* bare (111) face of copper, reaction Ru(dmbd)(CO)3 → Ru(dmbd)(CO)2* + CO* (Ru(dmbd)(CO)3 = tricarbonyl(2,3-dimethylbutadiene)ruthenium) at a full inhibitor layer of 3-hexyne (bound by hexyne → C6H9* + ½ H2; 2.7 per nm²), 10 Pa gas pressure, 1.48 nm² cell: transition-state theory on rev-vdW-DF2//r2SCAN+rVV10 (remark: not checked against measurements; with estimated vibrations) Arrhenius activation energy referenced to the adsorbed state at 250 °C 1.92 eV, log10[k(250 °C)/s⁻¹] for the adsorbed precursor state reacting -7.5, log10 of the back-reaction rate constant in s⁻¹ at 250 °C 3.6, log10 of the forward rate per site in s⁻¹ at 250 °C, ignoring the reverse reaction -17.8
* amorphous Ga₂O₃, Ga atom (with a share of the trapped electrons; neighbours O at 1.86, 1.93 and 2.11 Å; H at 2.04 Å; nearest metal Ga at 2.44 Å; 1.5 Å from the defect) at an O vacancy holding one H (charge -1; as H on metal; the missing O was bonded to 3 Ga; nearest metals Ga at 1.5 Å, Ga at 1.7 Å, Ga at 2.2 Å, Ga at 2.9 Å and Ga at 3.4 Å): LAK ΔSCF on r2SCAN geometries (remark: not checked against measurements; a learned potential made the glass; metals trap two of the electrons, and in HSE06 such forms are almost never as stable as charge +1; includes a lasting rearrangement of the glass; without the cell's charged background, about 0.2 eV higher per unit of positive charge) Ga 2p core-level shift (CLS) from the mean Ga binding energy in the pristine film -0.38 eV
* Ta_5 cluster adsorbed on Ir(111), putative global minimum, unreacted with the surface: r2SCAN+rVV10 (remark: this method missed its lab check) average adatom–adatom binding energy per atom of the cluster, isolated-adatom reference (positive = attractive) -0.30 eV, energy per atom relative to the bulk metal 0.27 eV, binding energy per atom relative to free atoms (positive = bound) 8.03 eV, fragmentation energy into adsorbed clusters of 3 and 2 atoms 0.07 eV
* freestanding (001)-oriented monoclinic Hf₀.₅Zr₀.₅O₂ (P21/c) thin film with a thickness of 6 cation layers, alternating Hf and Zr planes, 2 HCl adsorbed per 27 Å² cell on each surface: HSE06 on r2SCAN+rVV10 geometries (remark: not checked against measurements) surface energy σ (mean of both faces, relative to the crystal and free HCl at 0 K) -0.06 J m⁻², excess energy over the bulk monoclinic (P21/c) polymorph and free HCl molecules at 0 K -16.6 meV per cation, E_rel of the parent crystal (reference: bulk monoclinic P21/c) 0.1 meV per cation, integral adsorption energy per HCl, starting from the uncovered film (negative for exothermic uptake) -1.329 eV
* wurtzite InN (P6₃mc), fluorine substituting for nitrogen: DD-RSH-CAM + a hydrogenic model with r2SCAN's band mass (remark: an unsure finite-size correction; this method missed its lab check) (2+/+) thermodynamic transition level above the valence band edge 0.66 eV, (2+/+) thermodynamic transition level below the conduction band edge 0.02 eV, (+/0) thermodynamic transition level above the valence band edge 0.68 eV, (+/0) thermodynamic transition level below the conduction band edge 0.00 eV
* 4H-CSi, titanium substituting for silicon, at the k site of Si, total magnetic moment 0 μ_B for q = 0 and 1 μ_B for q = -1: hybrid DFT (HSE06) (remark: such values missed their lab check) emission FWHM at 0 K for hole capture in charge state -1 0.41 eV
* hydrogenated amorphous Si network (H₁₂Si₁₀₈) in which 10% of the atoms are H, one H2 molecule, at the bottleneck of a single glass model, 12-ring of Si atoms, centered 1.46 Å from the nearest atom of the undeformed glass, closest gas–glass pair H–H at 1.70 Å: PBE0-D3(BJ) on r2SCAN+rVV10 geometries (remark: not checked against measurements; a learned potential made the glass; for the intact gas, which may also react with the glass) percolation barrier for permeation through the glass, measured from the free gas 0.85 eV, migration barrier from the lowest-energy site to the highest saddle point on the most favorable path through the glass 0.94 eV
* dissociative electron attachment to gas-phase GeH(SiH₃) yielding Ge(SiH₃)⁻ + H: B2GP-PLYP-D3(BJ)//ωB97X-D3(BJ) (remark: not checked against measurements) thermodynamic energy threshold E_thr at 0 K 1.24 eV
* gaseous IrOCl4⁻, triplet, anion of: tetrachlorooxoiridium: ωB97X-D3(BJ) d(Ir–O) 1.720 Å, distance between the central Ir atom and a coordinating Cl atom 2.310 Å, smallest Cl–Ir–Cl bond angle 88 deg, largest Cl–Ir–Cl bond angle 162 deg, bond angle ∠(Cl–Ir–O) 99 deg
* α-cristobalite SiO2(101) with 4.9 single silanols per nm², C atom (in C6H18HfN3OZn; bonded to 3 H and N; one of 6 alike) of the adsorbed product of the step Zn-O-H* + Hf(NMe2)4 → Zn-O-Hf(NMe2)3* + HNMe2 (earlier: ZnMe2 binds at O-H and loses Me as CH4, then H2O replaces the grafted group's Me with OH, releasing CH4), coverage 0.61 per nm²: r2SCAN ΔSCF on r2SCAN+rVV10 geometries (remark: its lab check passed, but had no case like this; the product may have lower forms) BE(C 1s) relative to E_vac of the surface prior to adsorption (single-line experimental calibration) 291.55 eV
* cubic Si (Fd-3m), As substituting for Si at the (111) coherent twin boundary, +1 charge state, referenced to the corresponding site in the bulk: PBEsol on rescaled r2SCAN geometries (VASP) (remark: not checked against measurements) E_seg (hexagonal stacking, 1.2 Å from the fault midplane) -0.018 eV, E_seg (cubic stacking, 2.0 Å from the fault midplane) 0.013 eV
* tetragonal (P42/nmc) HfO2 with N on 1.56% of the anion sites and F on 1.56% of the anion sites, variable-cell relaxation to zero stress, Hf₃₂O₆₂NF supercell: r2SCAN+rVV10 ECN of N 3.8, mean bond length around N 2.110 Å
* vacant Si site near the boundary between Si₄O₅N₂ and a Si(001) substrate, 5.0 Å into the Si from interface 2, at a site bonded to 4 Si: HISS (remark: one site in one model; one charge is only metastable; the defect moves or rebonds away from this site; the carrier is trapped on other atoms nearby; the same calculation in HSE06 missed its lab check) -1/-2 CTL with respect to the VBM of Si 1.83 eV
* cubic Al₂Pt (Fm-3m), one F atom captured by the Pt monovacancy: PBEsol on rescaled r2SCAN geometries (remark: not checked against measurements; a lower, broken-up form of the interstitial isn't counted) log10 of the vacancy-to-host-atom ratio at which half of the fluorine is trapped at 100 °C -31.4, log10 of the vacancy-to-host-atom ratio at which half of the fluorine is trapped at 400 °C -17.6, log10 of the vacancy-to-host-atom ratio at which half of the fluorine is trapped at 800 °C -11.2
* hydrogen interstitial (H_i) in low-density amorphous InGaZnO₄, density 5.24 g/cc, mean over sites, Fermi level at the conduction band minimum, against ½H₂: hybrid DFT (HSE06) (remark: a learned potential made the glass; not checked against measurements; some of its traps are shallow in r2SCAN, and may ionise in a larger cell) formation energy at charge -1 0.20 eV
* alpha-GaN, silicon substituting for gallium paired with a missing gallium atom, charge +1, spin 3/2, about C1 symmetry, nucleus: Ga with 4 N at 1.93 to 1.94 Å, 1.94 Å from the atom with the most spin: hybrid DFT (HSE06) (remark: a state with opposed spins is lower; the ground state is unsure) ⁶⁹Ga nuclear quadrupole coupling eQV_zz/h 11.0 MHz, EFG asymmetry parameter η 0.45, Voronoi spin population of the atom -0.003 electrons, integrated s spin density inside the atomic PAW sphere -0.006 electrons, p-projected spin magnetization within the atom's PAW sphere -0.011 electrons, d contribution to the site's PAW-sphere spin magnetisation 0.010 electrons